Calculated properties

According to rev-vdW-DF2, the reaction PF3* → PF2* + F* on Al-terminated NiAl(100) (remark: this method missed its lab check; further bonds break past the saddle) has an activation barrier from the adsorbed reactant of 0.07 eV and an energy of the transition state relative to the gas-phase reactant of -2.27 eV.
At the RPBE//rev-vdW-DF2 level, the reaction BF3* → BF2* + F* on Ir(100) shows an activation barrier from the adsorbed reactant of 0.99 eV and an energy of the transition state relative to the gas-phase reactant of 1.07 eV.
According to rev-vdW-DF2, Si2H6(ads) → 2 SiH3(ads) on Mo(321) with 7.2 preadsorbed Cl atoms per nm² (simulation cell of 1.11 nm² in the surface plane) (remark: this method missed its lab check on clean surfaces' barriers; the layer rearranges into a higher form than its reference, and a lower one may exist; an adsorbed state may be short-lived; it may split as it lands; only an estimate, as no saddle converged) has an activation barrier from the adsorbed reactant of 0.28 eV.
According to RPBE//rev-vdW-DF2, cyclo[C(CH2)CCHCHCH]* → cyclo[C(CH)CCHCHCH]* + H* on the Si-terminated ZrSi2(021) surface (axes c < a < b) (remark: the barrier may be far too high, as the path may not begin at the reactant's lowest pose) has an activation barrier from the adsorbed reactant of 0.97 eV.
According to r2SCAN+rVV10//rev-vdW-DF2, the reaction AlH3(N(CH3)3)* → AlH3* + N(CH3)3* on Ru(0001) precovered with 11.8 F per nm² (1.02 nm² cell) (remark: the same calculation in rev-vdW-DF2 missed its lab check on clean surfaces' barriers; an adsorbed state may be short-lived; it may split as it lands; only an estimate, as no saddle converged) has an activation barrier from the adsorbed reactant of 2.96 eV.
At the r2SCAN+rVV10//rev-vdW-DF2 level, the surface reaction SiH3CH3* → SiH2CH3* + H* on the silicon-terminated (111) face of C54-phase TiSi2 at an initial C6H6 coverage of 1.7 per nm² (simulation cell of 1.82 nm² in the surface plane) (remark: the same calculation in rev-vdW-DF2 missed its lab check on clean surfaces' barriers; an adsorbed state may be short-lived) shows an activation barrier from the adsorbed reactant of 0.06 eV.
According to RPBE//rev-vdW-DF2, the reaction CHCHCCHCHC* → CHCHCCHCH* + C* on Rh(100) has an activation barrier from the adsorbed reactant of 0.84 eV.
According to optB88-vdW//rev-vdW-DF2, the loss of one H atom from adsorbed AlH3Cl to the Al/Ru-terminated RuAl(110) surface, leaving AlH2Cl* and H* (remark: the same calculation in rev-vdW-DF2 missed its lab check) has an activation barrier from the adsorbed reactant of 0.03 eV.
According to r2SCAN+rVV10//rev-vdW-DF2, the reaction MoO2Cl2* → MoO2Cl* + Cl* on Si-terminated Mo3Si(110) precovered with 3.7 N(CH3)2 per nm² (simulation cell of 1.35 nm² in the surface plane) (remark: the same calculation in rev-vdW-DF2 missed its lab check on clean surfaces' barriers; the layer rearranges into a higher form than its reference, and a lower one may exist; the search may have missed a lower arrangement of the layer) has an activation barrier from the adsorbed reactant of 0.66 eV, an energy of the transition state relative to the gas-phase reactant of -2.40 eV and an energy of the transition state less that on the clean surface, both relative to the gas of 0.49 eV.
At the rev-vdW-DF2 level, the reaction Ni(CH3CH(CH3)NCHCHNC(CH3)CH3)(iPr-dad)* → Ni(iPr-dad)* + CH3CH(CH3)NCHCHNC(CH3)CH3* on Ni(111) (iPr-dad: 1,4-diisopropyl-1,4-diazabutadiene) (remark: this method missed its lab check; close to its periodic image, so may depend on the cell's size; the saddle has no imaginary mode on a rigid slab) shows an activation barrier from the adsorbed reactant of 1.17 eV.
According to RPBE//rev-vdW-DF2, the reaction Ni(dmap)2* → Ni(CH3N(CH3)CHCH(CH3)O)(dmap)* + H* on Ni/Si-terminated NiSi(111) precovered with 3.9 I per nm² (1.54 nm² cell, dmap: 1-dimethylamino-2-propoxide) (remark: the barrier may be far too high, as the path may not begin at the reactant's lowest pose; the layer rearranges into a higher form than its reference, and a lower one may exist) has an activation barrier from the adsorbed reactant of 2.88 eV.
At the rev-vdW-DF2 level, the reaction SiHCl3* → SiHCl2* + Cl* on Si-terminated TaSi2(10-12) precovered with 7.9 CH3O per nm² (simulation cell of 1.53 nm² in the surface plane) (remark: this method missed its lab check on clean surfaces' barriers; the surface itself rearranges; the layer rearranges into a lower form than its reference; an adsorbed state may be short-lived; the layer has a lower arrangement that the search missed; counts from the reactant's rearranged layer; the top may be too high, as its layer is in a higher form than the reactant's; the search may have missed a lower arrangement of the layer; may include a further rebuilding of the surface; the barrier may be too low, as DFT didn't follow the whole path) shows an activation barrier from the adsorbed reactant of 0.88 eV.
At the optB88-vdW//rev-vdW-DF2 level, the reaction HfCp2Cl* → HfCpCl* + (Cp)* on Si-terminated HfSi(210) (axes b < c < a) (remark: the same calculation in rev-vdW-DF2 missed its lab check) shows an activation barrier from the adsorbed reactant of 0.32 eV.
At the optB88-vdW//rev-vdW-DF2 level, the reaction cyclo[CH(SiCl3)CHCHCHCH]* → cyclo[CH(SiCl2)CHCHCHCH]* + Cl* on Si-terminated Mo5Si3(110) (remark: the same calculation in rev-vdW-DF2 missed its lab check) shows an activation barrier from the adsorbed reactant of 0.94 eV and an energy of the transition state relative to the gas-phase reactant of -0.74 eV.
At the optB88-vdW//rev-vdW-DF2 level, the reaction CoCp(CO)2* → Co(CO)2* + (Cp)* on Co/Si-terminated CoSi(100) precovered with 1.9 (Cp) per nm² (simulation cell of 1.56 nm² in the surface plane) (remark: the same calculation in rev-vdW-DF2 missed its lab check on clean surfaces' barriers; an adsorbed state may be short-lived; the barrier may be far too high, as the path may not begin at the reactant's lowest pose) shows an activation barrier from the adsorbed reactant of 0.67 eV.
According to optB88-vdW//rev-vdW-DF2, the reaction Si2H6* → 2 SiH3* on Si-terminated NbSi2(10-12) precovered with 6.5 Br per nm² (simulation cell of 1.53 nm² in the surface plane) (remark: the same calculation in rev-vdW-DF2 missed its lab check on clean surfaces' barriers; the surface itself rearranges; an adsorbed state may be short-lived; the layer rearranges into a higher form than its reference, and a lower one may exist; only an estimate, as no saddle converged) has an activation barrier from the adsorbed reactant of 1.82 eV.